First-principles data

| Formula | Space group | System | Method | Remark | Result |
|---|---|---|---|---|---|
| bare Ir(111) surface | - | ordered monolayer of the thiol C18H38S (R-SH → RS* + ½ H2, R = octadecyl), grafting density 3.93 molecules/nm², 1 per simulation cell | rev-vdW-DF2 | - | number of gauche bonds in the tails 0 per cell; mean number of bonds to the surface 3 per molecule; mean bond length from the molecule's S to the surface's Ir 2.56 Å |
| 4H-SiC | - | P<sub>Si</sub>, 4H, Si(k) site, q = +1, free-carrier scattering neglected, directionally averaged | r²SCAN + T-matrix and Boltzmann transport | this method missed its lab check on dopants that give free carriers; the defect's scattering is probably a little low | threshold defect concentration (lowering the lattice thermal conductivity at 300 K by 10%) 3.3e+20 cm⁻³ |
| melt-quenched amorphous InGaZnO<sub>4</sub> (quench rate 270 K/ps) | - | O atom (bonded to 1 In and 2 Zn; 2.75 Å from the defect) at interstitial H (charge -1; as H on metal; nearest metals Zn at 1.6 Å, Zn at 2.0 Å, In at 2.7 Å, Ga at 2.8 Å and Zn at 3.1 Å) | r²SCAN | not checked against measurements; a learned potential made the glass; usually not the lowest form at this charge; includes a lasting rearrangement of the glass; without the cell's charged background, about 0.2 eV higher per unit of positive charge; with the core hole its sign may differ | initial-state O 1s binding-energy shift (relative to its element's mean in the defect-free film) -0.65 eV; initial-state O 1s binding-energy shift (relative to the same atom without the defect) -0.12 eV |
| a free-standing (001) film of 6 cation layers cut from polar orthorhombic (Pca21) HfO2 | - | polar axis c, with 2 H2O taken up on each face per 26 Å² cell, faces named by its polarization as cut | r²SCAN+rVV10 | not checked against measurements; the film left that phase as it relaxed, and what it became depends on the search | mean bond length of O bound to 4 cations (at the polarization's positive face) 2.17 Å; mean Bader charge of O bound to 4 cations (at the polarization's positive face) -1.35 e; mean bond length of OH bound to 1 cation (at the polarization's positive face) 2.07 Å; mean Bader charge of OH bound to 1 cation (at the polarization's positive face) -0.66 e; mean bond length of OH bound to 2 cations (at the polarization's positive face) 2.08 Å; mean Bader charge of OH bound to 2 cations (at the polarization's positive face) -0.66 e |
| gas-phase reaction SnEt → Sn + Et | - | - | a collision-limit estimate on ωB97M(2)//PBE0-D3(BJ) | not checked against measurements; spin-orbit coupling is treated only roughly | log10 of an upper bound on the high-pressure rate constant in s⁻¹ (200 °C) -3.7; log10 of an upper bound on the high-pressure rate constant in s⁻¹ (300 °C) -0.3; log10 of an upper bound on the high-pressure rate constant in s⁻¹ (400 °C) 2.1 |
| Si-Cl scission by OH⁻ (aq., Si(SiH<sub>3</sub>)<sub>3</sub>-Cl cluster for post-halogen-etch Si) | - | explicit solvation by 3 extra waters, 1 molar etchant, direct channel, not via an adduct | PBE0-D3(BJ)/SMD//B3LYP-D4 | this method missed its lab check; rough, as its top isn't a saddle | Gibbs energy barrier at 25 °C (largest rise from the reactants or any minimum reached first) 46.5 kJ/mol; log10 of the Eyring rate per bond in s⁻¹ (25 °C, 1 mol/L of etchant) 4.6 |
| single Pt adatom on 1.5% biaxially tensile-strained Cu(100) | - | - | r²SCAN+rVV10 | - | distance to the nearest Cu atom (at its lowest site) 2.44 Å; height above the clean surface's outermost atom (at its lowest site) 1.59 Å; Bader charge (at its lowest site) -0.57 e; magnitude of its Hirshfeld spin moment (at its lowest site) 0.00 μB |
| L12 Ag<sub>3</sub>In | - | relaxed using the r2SCAN functional | r²SCAN with spin–orbit coupling + Boltzmann transport with a constant mean free path | not checked against measurements | transverse orbital magnetoresistance Δρ/ρ (averaged over three axes, with field times mean free path at 100 T nm) 1.4 %; transverse orbital magnetoresistance Δρ/ρ (averaged over three axes, with field times mean free path at 1000 T nm) 38 %; longitudinal orbital magnetoresistance Δρ/ρ (averaged over three axes, with field times mean free path at 100 T nm) 1.0 %; longitudinal orbital magnetoresistance Δρ/ρ (averaged over three axes, with field times mean free path at 1000 T nm) 25 % |
| Al(CH<sub>3</sub>CH(CH<sub>2</sub>)CH<sub>3</sub>)2* + NiCl<sub>2</sub>* → Al(CH<sub>3</sub>CH(CH<sub>2</sub>)CH<sub>3</sub>)2Cl* + NiCl* on the Al/Ni-terminated NiAl(110) surface | - | - | r²SCAN+rVV10//rev-vdW-DF2 | this method puts whole depositions too far uphill | reaction energy (each species adsorbed separately) 0.04 eV |
| NaTl-type LiCd | Fd-3m | relaxed using the r2SCAN functional | HSE06 | - | product ρλ of resistivity and mean free path (constant mean free path) 10.1 ×10⁻¹⁶ Ω m² |
| gas-phase reaction Si(iPr)Cl3 → SiCl3 + iPr | - | - | a collision-limit estimate on ωB97M(2)//PBE0-D3(BJ) | not checked against measurements | log10 of an upper bound on the high-pressure rate constant in s⁻¹ (200 °C) -21.4; log10 of an upper bound on the high-pressure rate constant in s⁻¹ (300 °C) -14.2; log10 of an upper bound on the high-pressure rate constant in s⁻¹ (400 °C) -9.1 |
| amorphous SiO2 with 4.1 Si-CH3 per nm² | - | etch step (*O)3Si(CH3) + HF(g) + H2O(g) → (*O)3SiF + CH4(g) + H2O(g) (HF replacing CH3, with H2O as the proton's relay), at a site where one Si atom starts bonded to O at 1.62, O at 1.64, O at 1.67, C at 1.85 Å, 1.45 nm² cell | transition-state theory on r²SCAN+rVV10 | this method missed its lab check on barriers; a lower path may exist; may include the release of crowding strain; one patch of a glass that a learned potential made; one site of one small amorphous model | log10 of the rate constant of crossing the barrier in s⁻¹ (from the adsorbed state, 25 °C) -24.7; log10 of the rate constant of crossing the barrier in s⁻¹ (from the adsorbed state, 250 °C) -9.5; log10 of the rate constant of crossing the barrier in s⁻¹ (from the adsorbed state, 600 °C) -1.4 |
| GaAs(110) (clean surface) | - | C atom (bonded to 3 H and C) of intact adsorbed acetic acid, coverage 0.74 × 10¹⁴ cm⁻² | HSE06 ΔSCF on r²SCAN+rVV10 geometries | not checked against measurements | core-level C 1s binding-energy shift (relative to C bonded to 3 H and C in gaseous AcOH) -0.70 eV |
| amorphous Si3N4 with 4.3 NH2 and 4.3 NH per nm² | - | reaction [C6H4N3]* + HfCp(NMe2)3 → NMe2* + [C6H4N3]Hf(C5H5)(NMe2)2 (HfCp(NMe2)3 = (cyclopentadienyl)tris(dimethylamido)hafnium) at a full inhibitor layer of benzotriazole (bound by benzotriazole + NH2* → C6H4N3* + NH3; 3.4 per nm²), 1.16 nm² cell, gas at 10 Pa | transition-state theory on HSE06-D3(BJ)//r²SCAN+rVV10 | not checked against measurements; from a constrained structure, not a true saddle; its edge-sharing tetrahedra may be unusually reactive; one patch of a glass that a learned potential made; the final products' energy is unknown; the slab has a lower form; with estimated vibrations | log10 of the net rate per site in s⁻¹, ignoring competing reactions (150 °C) -59.7; log10 of the net rate per site in s⁻¹, ignoring competing reactions (250 °C) -49.1; log10 of the net rate per site in s⁻¹, ignoring competing reactions (350 °C) -41.9 |
| amorphous In-Ga-Zn-O (In:Ga:Zn = 4:2:3) | - | In atom (bonded to 6 O; 3.69 Å from the defect) at an O vacancy holding one H (charge -1; as H on metal; the missing O was bonded to 1 In, 1 Ga and 2 Zn; nearest metals Zn at 1.6 Å, In at 2.0 Å, In at 2.2 Å, Zn at 2.3 Å and Ga at 3.0 Å) | HSE06 on r²SCAN geometries | such values missed their lab check, which had only other elements; a learned potential made the glass; it may ionize in a larger cell; metals trap two of the electrons, and in HSE06 such forms are almost never as stable as charge +1; the sign means little, as η is near 1 | quadrupole coupling C_Q of ¹¹⁵In 108 MHz |
| aqueous Si(OH)3-AsH2 | - | before any attack on the bond shown by the dash | ωB97M-V/SMD//B3LYP-D4 | - | Si-As Wiberg bond order (bond to the leaving group) 0.91; intrinsic atomic orbital charge on the central Si 1.63 e; intrinsic atomic orbital charge on the leaving As -0.13 e; HOMO energy -9.223 eV; LUMO energy (may be a diffuse state) 0.701 eV |